Sc3FeGa3Sn2 (No. 189)
functional: r²SCAN
compression modulus: 80 GPa

Y2Mg3Cu2 (No. 12)
functional: r²SCAN
compression modulus: 56 GPa

CaPd2GeSi (P4/nmm)
functional: r²SCAN
compression modulus: 108 GPa

CaAgAlF6 (No. 163)
functional: r²SCAN
compression modulus: 51 GPa

LaSn2 (Cmcm)
functional: r²SCAN
compression modulus: 50 GPa

GdMnB4 (No. 55)
functional: r²SCAN
compression modulus: 191 GPa

Ti2VPtC (No. 123)
functional: r²SCAN
compression modulus: 203 GPa

Ba2Pd3In (R-3m)
functional: r²SCAN
compression modulus: 63 GPa